At the HSE06 on r2SCAN geometries level, a Zn atom (bonded to 4 O; 3.74 Å from the defect) at interstitial H (charge -1; as a hydroxyl; nearest metals Ga at 2.3 Å, Zn at 2.4 Å, Zn at 2.7 Å, In at 2.8 Å and Ga at 2.8 Å) in amorphous In-Ga-Zn oxide (In:Ga:Zn = 1:3:2) (remark: such values missed their lab check; a learned potential made the glass; metals trap two of the electrons, and in HSE06 such forms are almost never as stable as charge +1; includes a lasting rearrangement of the glass; the sign means little, as η is near 1) shows a ⁶⁷Zn quadrupolar coupling constant C_Q of 19.9 MHz.

At the HSE06 on r2SCAN geometries level, a Zn atom (bonded to 4 O; 3.86 Å from the defect) at interstitial H (charge -1; as H on metal; nearest metals Zn at 1.7 Å, Zn at 1.7 Å, Ga at 2.5 Å, Ga at 3.1 Å and Ga at 3.3 Å) in a-GaZnO (Ga:Zn = 2:1) (remark: such values missed their lab check; a learned potential made the glass; usually not the lowest form at this charge; includes a lasting rearrangement of the glass; the sign means little, as η is near 1) shows a ⁶⁷Zn quadrupolar coupling constant C_Q of -10.7 MHz.

At the HSE06 on r2SCAN geometries level, a Zn atom (neighbours O at 2.01, 2.02 and 2.06 Å; H at 1.69 Å; nearest metal Zn at 2.88 Å; 1.69 Å from the defect) at an O vacancy holding one H (charge +1; as H on metal; the missing O was bonded to 1 Ga and 3 Zn; nearest metals Zn at 1.8 Å, Zn at 1.8 Å, Zn at 2.7 Å, Zn at 2.9 Å and Ga at 2.9 Å) in amorphous In-Ga-Zn oxide (In:Ga:Zn = 1:3:6) (remark: such values missed their lab check; a learned potential made the glass; includes a lasting rearrangement of the glass) shows a ⁶⁷Zn quadrupolar coupling constant C_Q of 23.5 MHz and an EFG asymmetry parameter η of 0.35.

At the r²SCAN level, a Zn atom (bonded to 4 O; to 3 O without the defect; 2.59 Å from the defect) at interstitial H (charge +1; as a hydroxyl; nearest metals Ga at 2.4 Å, Ga at 2.4 Å, Zn at 2.5 Å, Zn at 2.6 Å and Zn at 2.9 Å) in a-GaZnO (Ga:Zn = 1:1) (remark: such values missed their lab check; a learned potential made the glass) shows a ⁶⁷Zn quadrupolar coupling constant C_Q of 23.4 MHz and an EFG asymmetry parameter η of 0.53.

According to r2SCAN with semicore states, a Zn atom (bonded to 4 O at 1.90 to 2.16 Å) in a-GaZnO (Ga:Zn = 1:5) (pristine, quenched model 6) (remark: such values missed their lab check; a learned potential made the glass) has a ⁶⁷Zn quadrupolar coupling constant C_Q of -21.1 MHz.

According to r2SCAN with semicore states, a Zn atom (bonded to 4 O at 1.92 to 2.00 Å) (the 2nd highest in coupling of 3 such) in a-InZnO (In:Zn = 1:5) (pristine, quenched model 6) (remark: such values missed their lab check; a learned potential made the glass) has a ⁶⁷Zn quadrupolar coupling constant C_Q of -13.1 MHz.

At the r²SCAN level, a Zn atom (bonded to 4 O; 2.51 Å from the defect) at interstitial H (charge -1; as a hydroxyl; nearest metals Zn at 2.4 Å, Zn at 2.5 Å, Zn at 2.5 Å, Ga at 2.5 Å and Zn at 2.9 Å) in amorphous indium gallium zinc oxide with an atomic ratio of In:Ga:Zn = 1:1:2 (remark: such values missed their lab check; a learned potential made the glass; it may ionize in a larger cell; metals trap two of the electrons, and in HSE06 such forms are almost never as stable as charge +1) shows a ⁶⁷Zn quadrupolar coupling constant C_Q of 25.8 MHz and an EFG asymmetry parameter η of 0.38.

According to LAK on r2SCAN geometries, a Zn atom (bonded to 4 O; 2.37 Å from the defect) at interstitial H (charge +1; as a hydroxyl; nearest metals Zn at 2.4 Å, Zn at 2.4 Å, Zn at 2.5 Å, Zn at 2.6 Å and In at 2.6 Å) in a-InZnO (In:Zn = 1:2) (remark: such values missed their lab check; a learned potential made the glass) has a ⁶⁷Zn quadrupolar coupling constant C_Q of 14.4 MHz.